* Si(110), with one H on each top Si atom, etch step (*Si)Si(OH)3 + HF(g) → *SiH + SiF(OH)3(g) (HF breaking the last Si-Si back bond; once the site has reacted with 2 H2O), 1.25 nm² cell: transition-state theory on HSE06-D3(BJ)//r2SCAN+rVV10 with a CCSD(T) cluster correction (remark: r2SCAN+rVV10 missed its lab check on barriers) log10(r/s⁻¹) for barrier crossing per vacant site from the gas at 1 Torr and 25 °C -21.2, log10(r/s⁻¹) for barrier crossing per vacant site from the gas at 1 Torr and 250 °C -11.0, log10(r/s⁻¹) for barrier crossing per vacant site from the gas at 1 Torr and 600 °C -5.5, log10 of the rate constant in s⁻¹ for passage from the adsorbed state through the TS at 25 °C -17.8, log10 of the rate constant in s⁻¹ for passage from the adsorbed state through the TS at 250 °C -4.9, log10 of the rate constant in s⁻¹ for passage from the adsorbed state through the TS at 600 °C 2.0
* α-cristobalite SiO2(101) with 4.9 single silanols per nm², reaction O-Si(NMe2)3* + H2O → O-Si(NMe2)2(OH)* + HNMe2 (co-reactant's ligand exchange; following O-H* + Si(NMe2)4 → O-Si(NMe2)3* + HNMe2; the grafted Si is bonded to one O of the surface), 1.63 nm² cell: transition-state theory on HSE06-D3(BJ)//r2SCAN+rVV10 (remark: r2SCAN+rVV10 missed its lab check on barriers) log10(r/s⁻¹) per free site from the gas at 1 Torr and 100 °C -7.9, log10(r/s⁻¹) per free site from the gas at 1 Torr and 200 °C -6.1, log10(r/s⁻¹) per free site from the gas at 1 Torr and 300 °C -4.8, log10(r/s⁻¹) per free site from the gas at 1 Torr and 400 °C -4.0, lg(k/s⁻¹) for passage over the barrier from the adsorbed state at 100 °C -5.7, lg(k/s⁻¹) for passage over the barrier from the adsorbed state at 200 °C -2.1
* a-Si3N4 surface model with 4.3 NH2 sites and 4.3 NH sites per nm², etch step (*N)2(*NH)SiF + HF(g) → (*N)(*NH)SiF2 + *NH (HF breaking the Si-N back bond (to *N), with a neighbouring group of the surface as the proton's relay), site: Si, initial bonds: F 1.61 Å, N 1.70 Å, N 1.78 Å, N 1.82 Å, bond broken: 1.82 Å, cell area: 1.16 nm²: transition-state theory on rev-vdW-DF2//r2SCAN+rVV10 (remark: r2SCAN+rVV10 missed its lab check on barriers; its edge-sharing tetrahedra may be unusually reactive; one patch of a glass that a learned potential made; one site of one small amorphous model; the surface is metastable, as it has a lower form) log10(r/s⁻¹) for barrier crossing per vacant site from the gas at 1 Torr and 250 °C -0.6, log10(r/s⁻¹) for barrier crossing per vacant site from the gas at 1 Torr and 600 °C 0.3, log10 of the rate constant in per second for surmounting the barrier from an intermediate at 25 °C -3.1, log10 of the rate constant in per second for surmounting the barrier from an intermediate at 250 °C 3.9, log10 of the rate constant in per second for surmounting the barrier from an intermediate at 600 °C 7.7
* H-covered Ge(111), reaction SiCl2(g) + H* → SiHCl2* (insertion in a surface bond) at a surface Ge atom, lateral cell area of 1.25 nm²: transition-state theory on ωB97M-V//r2SCAN+rVV10 (remark: not checked against measurements) log10(rate/s⁻¹) per free site from the gas at 1 Torr, 300 °C -1.9, log10(rate/s⁻¹) per free site from the gas at 1 Torr, 400 °C -1.4, log10(rate/s⁻¹) per free site from the gas at 1 Torr, 500 °C -1.0, common logarithm of the rate constant in s⁻¹ for the adsorbed reactant to cross the barrier at 300 °C 6.7, common logarithm of the rate constant in s⁻¹ for the adsorbed reactant to cross the barrier at 400 °C 7.5, common logarithm of the rate constant in s⁻¹ for the adsorbed reactant to cross the barrier at 500 °C 8.1